HSE gives Mn on Ga's site next to Si on Ga's site in wurtzite GaN in P63mc (charge +1, spin 2, about Cs symmetry, nucleus: Ga with 4 N at 1.93 to 1.95 Å, 3.23 Å from the atom with the most spin, mean of 2 alike) (remark: the isotropic part lacks core polarization) a ⁶⁹Ga principal hyperfine coupling constant (smallest in magnitude) of 12.8 MHz, a ⁶⁹Ga A-tensor eigenvalue of intermediate magnitude of 13.6 MHz and a largest-magnitude principal value of the ⁶⁹Ga hyperfine tensor of 16.3 MHz.